Ca10Si3O12(SO4)3F2 (Pm) by hybrid DFT (HSE06) => computed minimum direct band gap 6.49 eV
KLiS (P4/nmm) by hybrid DFT (HSE06) => computed minimum direct band gap 4.30 eV
Al6Ge5 (R-3c) by hybrid DFT (HSE06) => computed minimum direct band gap 1.12 eV, computed band-gap energy (incl. SOC) 0.78 eV
defect zinc-blende Si3P4 by hybrid DFT (HSE06) => computed minimum direct band gap 1.09 eV
NaOCN (sodium cyanate) (R3m) by hybrid DFT (HSE06) => computed minimum direct band gap 6.14 eV
Ag2AlBSe4 (I-4) by hybrid DFT (HSE06) => computed minimum direct band gap 2.40 eV
C4N4Te (P212121) by hybrid DFT (HSE06) => computed minimum direct band gap 2.25 eV
NaAlS2 (I-42d) by hybrid DFT (HSE06) => computed minimum direct band gap 4.77 eV